Simulation summary

With r²SCAN+rVV10, we obtain for a C atom (in a molecule with no bond to the surface; bonded to 2 N) of intact adsorbed 1,3-dimethylimidazol-2-ylidene on hydroxyl-terminated α-Al2O3(0001) at a bridging OH coverage of 15.3 nm⁻² (coverage 0.73 per nm²) a bond distance R(C–N) of 1.36 Å and a vertical position with respect to the top non-H surface atom prior to adsorption of 2.7 Å.
With r2SCAN meta-GGA, we obtain for a complex of oxygen-site nitrogen and oxygen-site carbon in beta-gallium oxide (C2/m, monoclinic) (charge +1, at a 3-fold site of O, C1 symmetry) a carbon–nitrogen bond distance in the defect center of 1.300 Å and a net μ_spin of 0 μ_B.